Within DFT (LDA), Ag₂WO₄ [Pnn2] (remark: the highest of several in any direction) is found to have a νLO(Γ) of 886 cm-1.
Within RPBE, rock-salt TmTe [Fm-3m] (4f electrons in the valence) (remark: the same as its TO mode, since it is a metal in this method) is found to have a νLO(Γ) of 108 cm-1. In experiments on TmTe (Fm-3m), the zone-centre LO phonon is 146 cm⁻¹ (IR reflectivity).
ZnCo₂O₄ [Fd-3m] was studied in PBE+U (remark: the highest of several), where its νLO(Γ) equals 678 cm-1.
rock-salt EuS was studied in optB86b-vdW (remark: the same as its TO mode, since it is a metal in this method), where its νLO(Γ) equals 214 cm-1. Experimentally, it has a zone-centre LO phonon of 278 cm⁻¹ (cubic, 2 K, IR measurement).
Within HSE06+D3, normal spinel MgAl₂O₄ (remark: the highest of several) is found to have a νLO(Γ) of 879 cm-1.
Within HSEsol, inverse spinel MgFe₂O₄ [Imma] (remark: the highest of several in any direction) is found to have a νLO(Γ) of 751 cm-1.
Mn3O4 [I41/amd] was studied in r2SCAN+U (remark: the highest of several in any direction; with HSE06's ε∞), where its νLO(Γ) equals 705 cm-1.
WOCl₄ [I4] was studied in r2SCAN0 (remark: the highest of several in any direction), where its νLO(Γ) equals 987 cm-1.
Within PBE+D3, wurtzite BeO (remark: the highest of several in any direction) is found to have a νLO(Γ) of 1090 cm-1. Experimentally, BeO (P63mc) has a zone-centre LO phonon of 1097 cm⁻¹ (wurtzite (bromellite), E1).
Within r2SCAN+D3, anatase TiO₂ [I4₁/amd] (remark: the highest of several in any direction) is found to have a νLO(Γ) of 869 cm-1.
wurtzite CdS [P63mc] was studied in DFT (r2SCAN) (remark: the highest of several in any direction), where its νLO(Γ) equals 295 cm-1. In the lab, it shows a zone-centre LO phonon of 305 cm⁻¹.
Within PBE+D3, pyrophanite (MnTiO₃) [R-3] (remark: D3 may have made this false; the highest of several in any direction) is found to have a νLO(Γ) of 664 cm-1.